formula; system; method; effective coordination number of Ba; mean bond distance of Ba to its bonded neighbours [Å]; effective coordination number of Hf; mean bond distance of Hf to its bonded neighbours [Å]; effective coordination number of Zr; mean bond distance of Zr to its bonded neighbours [Å]
nonpolar orthorhombic Pbcn polymorph of Hf0.5Zr0.5O2 at cation fractions of 6.25% Ba and 6.25% W; cell and ions relaxed to zero stress, single Hf14Zr14Ba2W2O64 SQS cell; r2SCAN+rVV10; 7.2; 2.563; 5.7; 2.084; 5.9; 2.107